| Compound | Symmetry | Method | E(VB) − E(VB−1) [eV] |
|---|---|---|---|
| Tl4UO5 | I4/m | DFT-r2SCAN | 0.51 |
| Na3InV2O8 | C2/m | DFT-r2SCAN | 0.18 |
| K3BN2 | R-3c | DFT-r2SCAN | 0.00 |
| TlSc5S8 | C2/m | DFT-r2SCAN | 0.00 |
| Ba8AuSb5 | I-4 | r2SCAN+rVV10 | 0.01 |
| K2CeBr2Cl4 | C2/m | r2SCAN+rVV10 | 0.00 |
| CsTl2SF | P2_1/m | r2SCAN+rVV10 | 0.48 |
| C13H9AgN4O3 | Cc | r2SCAN+rVV10 | 0.00 |
| AcSCl | P2_1/c | r2SCAN+rVV10 | 0.00 |
| CaMgTaN3 | P2_1/m | DFT-r2SCAN | 0.13 |
| ordered Cs0.5K1.5NaAs | P3m1 | r2SCAN+rVV10 | 0.00 |
| C24H37AuCl4O10 | P-1 | r2SCAN+rVV10 | 0.03 |
| SrYAgSeS2 | Cmcm | DFT-r2SCAN | 0.00 |
| C22H26Cl2N6Pd | P-1 | r2SCAN+rVV10 | 0.10 |
| ordered NaAlSe0.5S1.5 | C2 | DFT-r2SCAN | 0.14 |
| Ag2PtCl6 | R-3 | r2SCAN+rVV10 | 0.00 |